Within SevenNet-l3i5 (machine-learned potential), orthorhombic Ba2CaHf2ZrO9 (space group No. 38) is found to have a highest zone-centre vibration of the computed cell of 774.0 cm⁻¹.